[SevenNet-0 (machine-learned potential)] Y4Co2Sn5 (#12), -1% (010) biaxial strain: mean atomic volume = 23.5 Å³/atom
[DFT (PBEsol)] Fe6IrPdAl8 (#139): total magnetic moment per atom = 0.20 Bohr magnetons per atom
[DFT (PBEsol)] CrPd2Ag6 (#12): near-Fermi-level density of states (DOS, window half-width ≈ 0.2 eV) = 0.442 states/eV per atom, DOS spin polarization near EF = 25.43 %, largest atomic spin magnetic moment = 3.472 Bohr magnetons
[r²SCAN+D3(BJ)] Sn2CdO3 (#31): direction-averaged hole mass mh (harmonic mean) = 0.440 m_e
[PBEsol+DMFT] V2TiReS8 (Pmm2), Pmm2 order with 0% unlike pairs: maximum long-time d-shell magnetic moment in the paramagnetic phase = 0.498 Bohr magnetons, max. instantaneous d moment = 1.818 Bohr magnetons, quasiparticle mass enhancement factor m*/mb = 1.428
[optB88-vdW] B2PAs (#122), +0.8% uniaxial deformation along [001]: calculated band gap = 1.30 eV
[AM05] Sn5Ge10Pb (P3m1): near-Fermi-level density of states (DOS, window half-width ≈ 0.4 eV) = 0.132 states/eV per atom
[r²SCAN+rVV10] Sc4ZrFe5 (#123), pressure: 6 GPa (remark: doubtful): total magnetic moment per atom = 0.72 Bohr magnetons per atom
[PBEsol+SOC] gadolinium oxytelluride (#139): total magnetic moment per atom = 2.78 Bohr magnetons per atom
[r²SCAN+rVV10] LaLuTa2N4O2 (#42): calculated lowest direct band-gap energy E_dir = 1.746 eV
[HSE06 hybrid DFT] SrPd3B (#74): bulk modulus = 87 GPa
[DFT (PBEsol)] TiRuAl5 (#123): near-Fermi-level density of states (DOS, window half-width ≈ 0.2 eV) = 0.420 states/eV per atom
[DFT (PBEsol)] K3NaAu2As2 (#6), pressure: 2 GPa: calculated band gap = 0.77 eV
[r²SCAN+D3(BJ)] Ga2SSeTe (#6): mean atomic volume = 24.6 Å³/atom
[r2SCAN meta-GGA] ordered Pt3In0.5Al0.5 (#123): mean atomic volume = 15.5 Å³/atom
[SevenNet-0 (machine-learned potential)] In2Se (Pnnm): E_f = -0.28 eV atom⁻¹